Simulation summary

Formula; Symmetry; Case; Theory; a [Å]; Cell length b [Å]; c-axis lattice parameter [Å]; Doped-site bond distance d_avg, averaged over the 3 nearest neighbours [Å]; ΔV/V (per-atom volumes) [%]
ordered Si0.5Ge2.5N4; Cc; carbon substitutional on nitrogen (site 6 of 8), on 1 of 16 sublattice sites; DFT-PBEsol; 8.198; 14.11; 5.900; 1.897; 0.789